Calculated properties

formula	symmetry	functional	remark	result
orthorhombic CaLaCu4	Immm	r2SCAN	-	(ρλ)_max (worst transport axis) 17.4 ×10⁻¹⁶ Ω m²
Ca2FeZnN	P4/mmm	r2SCAN	-	modulus of the nitrogen nuclear quadrupole coupling e²Qq/h 0.518 MHz; highest NQR transition frequency for N 0.388 MHz
monoclinic C4H12CuN2O6	C2/c	r2SCAN+rVV10	-	energy above hull (E_hull) 125 meV atom⁻¹; energy of cohesion 4.27 eV atom⁻¹; density 2.08 g cm⁻³
orthorhombic Ni5Sb	Cmmm	r2SCAN	-	(ρλ)_max (worst transport axis) 12.1 ×10⁻¹⁶ Ω m²; degree of transport spin polarisation 44 %
hexagonal BaLaPt8B2	P6/mmm	r2SCAN	metallic, and in good metals electrons carry most of the heat	B/G ratio 2.88; longitudinal sound velocity 4.12 km s⁻¹; shear wave velocity 2.01 km s⁻¹; average sound velocity 2.26 km s⁻¹; Debye temp. 261 K; κ_L,min 0.68 W/m·K
tetragonal CaMgCuGe2	I-4m2	r2SCAN	-	optical reflectivity R at 450 nm 49 %; optical reflectivity R at 550 nm 46 %; optical reflectivity R at 633 nm 43 %; optical reflectivity R at 650 nm 43 %
orthorhombic Ca2AgGa3	Fmmm	r2SCAN	-	(ρλ)_max (worst transport axis) 23.2 ×10⁻¹⁶ Ω m²
rhombohedral Ca2YBiO6	R-3	HSE06	-	calculated energy band gap 4.0 eV
triclinic Ce6OsBr10	P-1	r2SCAN+U	-	magnetic moment per atom 0.0 Bohr magnetons per atom
monoclinic Cs3Y2ScS6	C2/m	r2SCAN+rVV10	-	electron effective mass 0.53 m_0
tetragonal Ba2Sr4Sb3F2	I4/mmm	r2SCAN+rVV10	-	mean atoms-in-molecules (AIM) charge on Ba 1.26 e; mean atoms-in-molecules (AIM) charge on Sr 1.40 e; mean atoms-in-molecules (AIM) charge on Sb -2.10 e; mean atoms-in-molecules (AIM) charge on F -0.91 e
orthorhombic NaCoNp2O8	Cmmm	r2SCAN	-	energy above hull (E_hull) 120 meV atom⁻¹; energy of cohesion 5.55 eV atom⁻¹; density 7.46 g cm⁻³; SOC-corrected formation energy -2.487 eV atom⁻¹